Simulation summary

cubic Fe₂Al₃Ga in Fd-3m, no. 227
functional: PBEsol
formation energy: -0.3 eV per atom

tetragonal MoPd₇ in I4/mmm, no. 139
functional: PBEsol
remark: without LO-TO splitting
highest zone-center phonon: 222 cm⁻¹

rhombohedral FrCrS₂ in R-3m, no. 166, spins parallel
functional: TASK
calculated band gap: 1.3 eV

tetragonal Ta₂CoZn in P4/mmm, no. 123
functional: r2SCAN+rVV10
density of states within about 0.2 eV of the Fermi level: 0.729 states/eV per atom
mean Fermi velocity: 3.492 10⁵ m/s

monoclinic CrFeIr₂ in P2/m, no. 10
functional: r²SCAN
remark: doubtful
magnetic moment: 0.3 μB per atom

Ti2Co3Al in R-3m
functional: r²SCAN
remark: without LO-TO splitting
highest zone-center phonon: 524 cm⁻¹

Rh2CoAs in I4/mmm, on the lattice of Rh2CoSb
functional: HSE06
magnetic moment: 0.7 μB per atom

hexagonal NbMo₃S₄Se₄ in P-6m2, no. 187
functional: GFN1-xTB (tight binding)
remark: doubtful: it relaxed to a cell whose proportions differ from the given one's by over 8%
lowest optical phonon at the zone centre (negative if imaginary): 10.54 cm⁻¹

A15 Ti₃Ir
functional: PBEsol
density of states within about 0.2 eV of the Fermi level: 1.348 states/eV per atom

PdNi2Cd in P4/mmm
functional: r²SCAN
elastic constant C12: 143.1 GPa
elastic constant C13: 133.8 GPa
elastic constant C33: 183.6 GPa
elastic constant C44: 81.35 GPa
largest spin moment on one atom: 0.640 μB
Poisson's ratio (Hill average): 0.342

triclinic C₁₀H₈ClN₃ in P-1, no. 2
functional: LDA
hole mass (harmonic mean over directions): 3.397 m_e

Ni7Ge in P-6m2, +3.6% biaxial strain in the (0001) plane, other dimensions held
functional: PBEsol
density of states within about 0.2 eV of the Fermi level: 1.638 states/eV per atom
spin polarisation near the Fermi level: -65.78 %
largest spin moment on one atom: 0.636 μB
energy relative to the unstrained cell: 39.19 meV/atom
mean in-plane stress, positive in tension: 14.69 GPa

triclinic C₄H₁₂P₁₀S₈ in P-1, no. 2, at 2 GPa
functional: rVV10
calculated band gap: 0.4 eV

rhombohedral HgTi₂C in R-3m, no. 166
functional: PET-OMat-S (machine-learned potential)
shear modulus (Hill average): 79.21 GPa
Young's modulus (Hill average): 195.8 GPa
elastic constant C11: 267.5 GPa
elastic constant C12: 79.08 GPa
elastic constant C13: 46.48 GPa
elastic constant C33: 240.1 GPa

hexagonal Sr₂Ag₂PSb in P-6m2, no. 187, +1.5% biaxial strain in the (10-10) plane
functional: PBEsol
remark: doubtful: the average over energy may be far from the value at the Fermi level itself, and can even change the other way
density of states within about 0.2 eV of the Fermi level: 0.054 states/eV per atom

orthorhombic Zr₃Ga₃Al₂ in Pmmm, no. 47
functional: PBEsol
remark: without LO-TO splitting
highest zone-center phonon: 312 cm⁻¹

tetragonal Ti₃Ag₂ in I4/mmm, no. 139
functional: PBEsol+DMFT
largest lasting moment of a d shell in the paramagnet: 0.265 μB
largest instantaneous moment of a d shell: 1.700 μB
mass enhancement of the quasiparticles: 1.224

orthorhombic La₄NiO₈ in Cmmm, no. 65
functional: r²SCAN
volume: 14 Å³ per atom

Ru2NiGeSi2 in P4/mmm
functional: RPA@r2SCAN
formation energy: -0.3 eV per atom

tetragonal La₂Li₃AlPb₄ in P-4m2, no. 115
functional: SCAN
calculated band gap: 0.0 eV

PbHgSe2 in P3m1
functional: r²SCAN
volume: 30 Å³ per atom

In2ScAlO6 in C2/m
functional: GW (G0W0@HSE06)
calculated band gap: 3.7 eV

orthorhombic Sr₂LiAgIn₄Si₂ in Amm2, no. 38
functional: r²SCAN
formation energy: -0.4 eV per atom

Mn4NiIn5 in P4/mmm
functional: PET-OMat-S (machine-learned potential)
remark: without LO-TO splitting
highest zone-center phonon: 199 cm⁻¹

orthorhombic SrO₂ (strontium peroxide) in Pnma, no. 62, +1.5% biaxial strain in the (010) plane, other dimensions held
functional: PBEsol
mean in-plane stress, positive in tension: 2.013 GPa

Ti4Fe in I4/m
functional: r²SCAN
volume: 15 Å³ per atom

orthorhombic Pd₂In in Pnma, no. 62
functional: r²SCAN
density of states within about 0.4 eV of the Fermi level: 0.381 states/eV per atom

Cd4AsSe2I in Ama2
functional: PBEsol
energy relative to the I-42m order: 6.385 meV/atom

orthorhombic HfMoSi in Pnma, no. 62
functional: PBEsol
formation energy: -0.7 eV per atom

rhombohedral TlLaIn₂Cl₆ in R3, no. 146
functional: PBEsol
lowest optical phonon at the zone centre (negative if imaginary): 38.54 cm⁻¹

cubic Sc₂GeS₄ in Fd-3m, no. 227, on the lattice of Sc2GeSe4
functional: PBEsol
shear modulus (Hill average): 11.44 GPa
Young's modulus (Hill average): 31.14 GPa
elastic constant C11: 60.85 GPa
elastic constant C12: 25.74 GPa
elastic constant C44: 8.53 GPa

monoclinic Ba₄NiP in P2/m, no. 10
functional: PBEsol
formation energy: -0.4 eV per atom